Computed values

Calculations on CuAsS$_2$(001) surface (Pnma) with r²SCAN+rVV10 yield a surface formation energy of 0.30 J/m^2.
With DFT (r2SCAN), we obtain for TiAl$_2$Ge (I4/mmm) a modulus of rigidity of 70 GPa and a Young's modulus E of 175 GPa.
With DFT (r2SCAN), we obtain for La$_3$RhC$_4$ (C2/m) a bulk elastic modulus of 98 GPa.
Calculations on the (100) surface of Ti3AlC (Pm-3m) with DFT (r2SCAN) yield a r2SCAN energy change on adsorption of H$_2$O without dissociation of -0.94 eV.
With DFT (r2SCAN), we obtain for YAu$_4$(211) surface (I4/m) (remark: perhaps lowered by a distortion) a surface formation energy of 1.10 J/m^2.
Calculations on Pt$_5$Te$_7$(0001) surface (P3m1) (slab: large) with BEEF-vdW, on RPBE's structures yield a BEEF-vdW-computed energy of adsorption for OH of 0.61 eV, a BEEF-vdW-computed energy of adsorption for OOH of 3.56 eV and a ΔE(*OH) − ΔE(*OOH) from DFT with BEEF-vdW of -2.94 eV.
Calculations on YIrSi (Pnma) (compare: mixture) with PBEsol against the same mixture relaxed again yield an E(compound) − E(competing-phase mixture) in PBEsol of -36 meV per atom.
With DFT (r2SCAN), we obtain for YRuSi$_2$ (Cmcm) a formation enthalpy of -0.86 eV atom⁻¹.
Calculations on Ta$_{24}$Os$_5$Ir$_3$ (Im-3) with a learned potential, on a structure that the potential relaxed and DFT didn't yield a volume after relaxation with a machine-learning interatomic potential instead of DFT of 16.86 Å^3/atom, an E$_f$ (MLIP energy and geometry, not DFT-relaxed) of -0.401 eV atom⁻¹ and a MLIP energy above competing phases (MLIP-relaxed structure, no DFT relaxation) of -1 meV per atom.
With r²SCAN+rVV10, we obtain for Ca$_2$RuH$_6$ (Fm-3m) a volume of 10.2 Å^3/atom.
Calculations on K$_2$Bi$_4$O$_{11}$ (R-3c) with DFT (r2SCAN) yield a volume of 14.2 Å^3/atom.
Calculations on the (110) surface of Ti4Ge3 (I-43d) with DFT (r2SCAN) yield an E$_{vac}$ − E$_F$ of 3.50 eV.
Calculations on CdBe$_4$Te$_5$ (Pmn2$_1$) with a fit to the RPA's screening (on r²SCAN's bands) yield a range-separation parameter μ of 1.20 Å⁻¹.
Calculations on Zr$_4$W$_3$Re$_5$(021) surface (Pm) with DFT (r2SCAN) yield a surface formation energy of 3.07 J/m^2.
Calculations on Na3W10Si16 (I4/mmm) with r²SCAN+rVV10 yield a calculated energy band gap of 0.00 eV.
With the study of a defect (r²SCAN+rVV10, against HSE06's band edges), we obtain for H$_\text{i}$ in ReGaSi (Fdd2) a defect formation energy at mid-gap under the most favorable growth conditions of 2.21 eV.
With DFT (r2SCAN), we obtain for KMnS$_2$ (Pnma) a modulus of rigidity of 18 GPa and a Young's modulus E of 46 GPa.
Calculations on PdAg(10-17) surface (R-3m) with DFT (r2SCAN) yield a surface formation energy of 1.27 J/m^2.
Calculations on the (111) surface of K2Ga6Sn7Sb4 (F-43m) with r²SCAN+rVV10 yield a surface formation energy of 0.59 J/m^2.
With DFT (r2SCAN), we obtain for Fe$_3$Te$_4$(001) surface (I-42m) an E$_{vac}$ − E$_F$ of 5.22 eV.
Calculations on LaRuSi3 (I4mm) with DFT (r2SCAN) yield a density of 5.95 g cm⁻³, an energy above the convex hull of competing phases of 5 meV per atom, a cohesive energy of the solid of 5.57 eV atom⁻¹ and a total density of states (TDOS) at E$_F$ of 0.37 per eV per atom.
With DFT (r2SCAN), we obtain for MgNiPt2 (P4/mmm) a formation enthalpy of -0.52 eV atom⁻¹.
With DFT (r2SCAN), we obtain for NaZr6AlBi (#129) a density of 6.22 g cm⁻³, an energy above the convex hull of competing phases of 87 meV per atom, a cohesive energy of the solid of 4.80 eV atom⁻¹ and a total density of states (TDOS) at E$_F$ of 1.21 per eV per atom.
Calculations on β-TeO$_2$ (Pbca) (element: O) with DFT (r2SCAN) yield a surface V_O formation energy of 2.70 eV.
Calculations on Ca9Sb2(BO3)3As (P63/mmc) with hybrid DFT (HSE06) yield a calculated energy band gap of 2.85 eV.
With DFT (r2SCAN), we obtain for USeS (Pnma) a formation enthalpy of -1.73 eV atom⁻¹.
Calculations on RaSnO$_3$ (Pm-3m) with hybrid DFT (HSE06) yield a calculated smallest direct gap of 2.22 eV.
Calculations on Ti$_3$Mo$_2$Au$_3$C$_4$ (P-3m1) with DFT (r2SCAN) yield a volume of 12.6 Å^3/atom.
Calculations on chalcopyrite MgGeSb$_2$(100) surface with r²SCAN+rVV10 (remark: may be polar) yield a surface formation energy of 0.76 J/m^2.
With the study of doping limits (r²SCAN+rVV10, against HSE06's band edges), we obtain for InSe (P-3m1) a p-type Fermi-level pinning energy above the valence-band maximum of -0.48 eV.
Calculations on AcZrO$_2$N (Pc) with DFT (r2SCAN) yield a modulus of rigidity of 90 GPa and a Young's modulus E of 231 GPa.
With r²SCAN+U+rVV10, we obtain for TaVO$_5$ (P4/n) a modulus of rigidity of 59 GPa and a Young's modulus E of 134 GPa.